1. Ba2UCuO6 (I4/m), sulfur dopant on an oxygen site (4-fold site), substitution level 1/18: PBEsol+U calculated widest gap near the Fermi level 0.730 eV, calculated gap between filled and empty levels 0.175 eV
2. silver phosphate (R3c), arsenic dopant on a phosphorus site, substitution level 1/8: optB88-vdW calculated widest gap near the Fermi level 0.585 eV, calculated gap between filled and empty levels 0.585 eV
3. SrHgAs2O7 (P-1), sulfur dopant on an oxygen site (site 3 of 7), 7.14% S-doped: GW (G₀W₀@r2SCAN) calculated widest gap near the Fermi level 3.152 eV, calculated gap between filled and empty levels 3.152 eV
4. ZnGa4GeN6 (Cm): DD-r2SCANH calculated widest gap near the Fermi level 3.133 eV, calculated gap between filled and empty levels 3.133 eV
5. SrInClBr2 (P21/m): hybrid DFT (HSE06) calculated widest gap near the Fermi level 3.771 eV, calculated gap between filled and empty levels 3.771 eV
6. W2Mo3S5Se5 (Cm), neutral selenium-site vacancy (site 5 of 5), periodic cell with 30 atoms: r2SCAN+rVV10 calculated widest gap near the Fermi level 0.554 eV, calculated gap between filled and empty levels 0.554 eV
7. double perovskite MgLa2GeO6, nickel dopant on a germanium site, substitution level 1/4: DFT (r2SCAN) calculated widest gap near the Fermi level 2.567 eV, calculated gap between filled and empty levels 2.197 eV
8. HgZn2SeTe2 (Pm), neutral hydrogen at an interstitial site, periodic cell with 24 atoms: hybrid DFT (HSE06) calculated widest gap near the Fermi level 0.727 eV, calculated gap between filled and empty levels 0.000 eV